| Crystal | Case | Theory | Perpendicular kinetic energy E_⊥ of CuI at 22.85 fs [eV] | Perpendicular kinetic energy E_⊥ of CuI at 46 fs [eV] | Perpendicular kinetic energy E_⊥ of CuI at 65.97 fs [eV] | Perpendicular kinetic energy E_⊥ of CuI at 91.13 fs [eV] | Perpendicular kinetic energy E_⊥ of CuI at 124.14 fs [eV] | Perpendicular kinetic energy E_⊥ of CuI at 150.96 fs [eV] |
|---|---|---|---|---|---|---|---|---|
| initially bare Cu(111), then modified (added I: 4.6 per nm²) | recoil ejection of CuI from the surface, kick along the outward normal to the group CuI as a whole with ligands that it shared with its neighbours, which has 9 Cu-Cu and 2 I-Cu bonds to the surface and whose Cu lies 2.22 Å below the highest atom, 0.66 nm² cell at 0 K, one trajectory after a recoil of 6.109 eV | r²SCAN molecular dynamics | 5.51 | 4.76 | 4.14 | 3.42 | 2.71 | 2.31 |